{"compound": "monoclinic HfO2", "space_group": "P21/c, No. 14", "system": "defect pair of a hafnium vacancy and a zirconium-for-hafnium substitution (V_Hf–Zr_Hf), in the lowest form on its migration path", "method": "DFT-r2SCAN", "remark": "a rival form or path lies close; not checked against measurements", "lowest principal value of the elastic dipole tensor for q = -4, EF = E_VBM (positive = expansive) [eV]": 5.9, "intermediate principal value of the force dipole tensor (elastic dipole, positive for dilation of the crystal) in the -4 charge state, EF at the valence band top [eV]": 9.2, "P1 in the -4 charge state for EF = Ev (elastic dipole principal values ordered P1 ≥ P2 ≥ P3, positive for dilatation of the crystal) [eV]": 23.7}
{"compound": "4H-SiC", "system": "defect pair of an oxygen interstitial and a silicon vacancy (O_i–V_Si), in its lowest form at each charge", "method": "DFT-HSE06", "remark": "not checked against measurements", "lowest principal value of the elastic dipole tensor for q = -1, EF = E_VBM (positive = expansive) [eV]": -14.8, "intermediate principal value of the force dipole tensor (elastic dipole, positive for dilation of the crystal) in the -1 charge state, EF at the valence band top [eV]": 6.3, "P1 in the -1 charge state for EF = Ev (elastic dipole principal values ordered P1 ≥ P2 ≥ P3, positive for dilatation of the crystal) [eV]": 13.9}